DFT results

With harmonic transition-state theory on optB88-vdW//rev-vdW-DF2, we obtain for the elementary step CHCHCCHCH* + * → CHCHCCHC* + H* on Ir(100) (remark: the same calculation in rev-vdW-DF2 missed its lab check on barriers) a log10 of the forward rate coefficient in s⁻¹ at 200 °C of 1.3, a log10 of the forward rate coefficient in s⁻¹ at 300 °C of 3.4, a log10 of the forward rate coefficient in s⁻¹ at 400 °C of 4.9 and a log10(k_rev/s⁻¹) at 300 °C, per site at unit coverages of 6.3.
Calculations on the N2H4* → 2 NH2* step on Mo(110) bearing an adlayer of 12.5 CO/nm² (A = 1.12 nm²) with harmonic transition-state theory on RPBE//rev-vdW-DF2 (remark: the reactant is unbound in this method, so this means little) yield a log10 of the forward rate coefficient in s⁻¹ at 200 °C of 0.7, a log10 of the forward rate coefficient in s⁻¹ at 300 °C of 3.0 and a log10 of the forward rate coefficient in s⁻¹ at 400 °C of 4.6.
With harmonic transition-state theory on rev-vdW-DF2, we obtain for H elimination from adsorbed Ru(dmpd)2, Ru(dmpd)2* → Ru(CH3C(CH2)CHC(CH2)CH2)(dmpd)* + H*, on Ru(10-15) at a CO precoverage of 5.9 nm⁻² (1.69 nm² cell, dmpd: 2,4-dimethylpentadienyl) (remark: this method missed its lab check on clean surfaces' barriers; may be too fast, as any rise to the separated fragments isn't counted) a log10 of the forward rate coefficient in s⁻¹ at 200 °C of 10.4, a log10 of the forward rate coefficient in s⁻¹ at 300 °C of 10.9 and a log10 of the forward rate coefficient in s⁻¹ at 400 °C of 11.2.
With harmonic transition-state theory on r²SCAN+rVV10//rev-vdW-DF2, we obtain for CH3OH* → CH3O* + H* on acac-precovered Rh(211) (1.7 acac/nm²) (1.78 nm² cell, acac: acetylacetonate) (remark: the same calculation in rev-vdW-DF2 missed its lab check on clean surfaces' barriers; the barrier may be too high, as the path starts above the reactants' lowest state; the slab's lower magnetic state isn't used) a log10 of the forward rate coefficient in s⁻¹ at 200 °C of 6.5, a log10 of the forward rate coefficient in s⁻¹ at 300 °C of 7.7, a log10 of the forward rate coefficient in s⁻¹ at 400 °C of 8.6 and a log10(k_rev/s⁻¹) at 300 °C, per site at unit coverages of 3.3.